Computed values

We ran r²SCAN on V2N [P42/mnm] and found that its ΔEf is -1.00 eV per atom. Measurements on V2N (P-31m) find a formation enthalpy of -264.5 kJ/mol (298 K). We ran r²SCAN on ScInC3N6 [Cm] and found that its conduction-band effective mass is 1.20 m0.